{"formula": "MgZn2O3", "sg": "#164", "xc": "r²SCAN", "relative energy vs. the Imm2 polymorph [meV/atom]": 21.45}